| formula | symmetry | system | method | remark | result | observed |
|---|---|---|---|---|---|---|
| BiSbSe3 | R3m | sheet, 2 layers | HSE | doubtful | electron affinity 4.89 eV | - |
| PdPb₂ | I4/mcm | (101) surface plane, 6.7 Å film | PET-OMAD-S (machine-learned potential) | - | surface energy 0.57 J/m² | - |
| Sc₂MnS₃ | Immm | - | PET-OMat-S (machine-learned potential) | not the ground state | shear modulus (Hill average) 39.48 GPa; Young's modulus (Hill average) 105.3 GPa; highest zone-centre vibration of the computed cell 313.7 cm⁻¹; energy of mixing from ScS and MnS in the Fm-3m structure -12.28 meV/atom; Poisson's ratio (Hill average) 0.333; longitudinal speed of sound in a polycrystal 6.438 km/s | - |
| Sn2PbSi | R3m | (11-20) surface, 6.7 Å film | GGA-PBEsol | - | mean distance to the nearest neighbour 2.719 Å; distance between the film's outermost nuclei 5.465 Å; shortest distance between two atoms 2.602 Å | - |
| ordered Ge₀.₅Si₀.₅O₂ | Pmn2₁ | (100) surface plane, 6.9 Å film | PBE+D3(BJ) | - | electron affinity 5.58 eV | - |
| ordered AlTe₀.₅S₀.₅ | - | 2D sheet | DFT-LDA | - | electron effective mass 0.45 electron masses | - |
| gallium monosulfide | - | 2D sheet | HSE06@PBE | - | ionization energy 6.84 eV | - |
| CdHgTeSe | Pm | - | GGA-PBEsol | - | energy of mixing from CdHgTe2 and CdHgSe2 in the P3m1 structure 7.331 meV/atom | - |
| wurtzite CdSe | P63mc | (10-10) surface, 15.2 Å film | GGA-PBEsol | - | electron affinity 4.78 eV | CdSe (hexagonal, P63mc): electron affinity 4.95 eV |
| MgPbO₂ | P4/nmm | (100) surface plane, 6.0 Å film | HSE06@PBE | - | theoretical band gap 2.61 eV | - |
| IrNiSi₂ | Pmc2₁ | - | MACE-MPA-0 (machine-learned potential) | without LO-TO splitting | highest zone-center phonon 403 cm⁻¹ | - |
| Ga₂Al₃P₄As | Cm | aluminum-site zinc (site 2 of 3), 1 in 9 | GGA-PBEsol | - | substitution energy 1.34 eV | - |
| AgTlTe | Pnma | thallium-site cadmium, 25% Cd | GGA-PBE | - | theoretical gap between filled and empty levels 0.000 eV | - |
| C40 tungsten silicide | - | - | DFT-LDA | doubtful: it includes the strain energy of another functional's geometry | formation energy -0.35 eV per atom | WSi2 (tetragonal, I4/mmm): formation enthalpy -22.4 kcal/mol |
| GeSnSSe | R3m | (112̄0) surface plane, 4.0 Å film | DFT-LDA | doubtful: it includes the strain energy of another functional's geometry | surface energy 0.38 J/m² | - |
| Hf₄ZrTi₃S₁₆ | P3̄m1 | - | PBE+D3(BJ) | - | formation energy -1.57 eV per atom | - |
| MnFe3F8 | Cmmm | - | GGA-PBEsol | not the ground state | largest spin moment on one atom 4.463 μB | - |
| Sc₆Al₃GaN₁₀ | Amm2 | - | GGA-PBE | - | theoretical band gap 0.38 eV | - |
| GeSi₃C₃Sn | R3m | (112̄0) surface plane, 6.7 Å film | GGA-PBEsol | - | electron affinity 4.35 eV | - |
| Ga4AlPAs4 | Cm | (010) surface, 6.0 Å film | CHGNet 0.3.0 (machine-learned potential) | - | surface energy 0.34 J/m² | - |
| beta-trisilicon tetranitride | - | nitrogen-site carbon (site 1 of 2), 1 in 16 | GGA-PBE | - | net spin moment of the cell 0.999 μB; largest spin moment on one atom 0.359 μB | - |
| Cs₁₂BiSb₃ | Pm3̄m | - | GGA-PBE | - | electron effective mass 0.14 electron masses | - |
| Al2GaNP2 | P3m1 | (11-20) surface, 5.5 Å film | PBE+D4 | - | electron affinity 4.66 eV | - |
| NbVO₄ | Cmmm | - | r²SCAN | - | largest spin moment on one atom 1.775 μB | - |
| zinc-blende SiGe | F-43m | In substituting for Si, 1 in 27 | mBJ | doubtful | net spin moment of the cell 0.250 μB; largest spin moment on one atom 0.027 μB | - |
| WMoTe₂S₂ | - | 2D sheet | GGA-PBE | - | theoretical band gap 1.27 eV | - |
| NaLiAl₂Se₄ | C222₁ | (110) surface plane, 13.2 Å film | PBEsol+D3 | doubtful: it includes the strain energy of another functional's geometry | surface energy 0.48 J/m² | - |
| ruthenium metal | Fm3̄m | substitutional cobalt dopant, 1 in 27 | GGA-PBE | - | lattice constant a 3.798 Å; mean distance from the doped site to its 12 nearest neighbours 2.679 Å; change in volume per atom -0.756 % | - |
| Hf₂TiZrS₈ | P2/m | - | PBE+rVV10L | - | hole mass (harmonic mean over directions) 0.553 m_e | - |
| akimotoite (magnesium metasilicate) | - | neutral interstitial hydrogen atom, 40-atom cell, from the pure elements | r²SCAN | - | formation energy 5.27 eV | - |
| ordered PdGe₀.₅Si₀.₅ | P2₁ | - | GGA-PBEsol | without LO-TO splitting | highest zone-center phonon 330 cm⁻¹ | - |
| MgCdSSe | R3m | (112̄0) surface plane, 8.3 Å film | HSE | - | ionization energy 6.81 eV | - |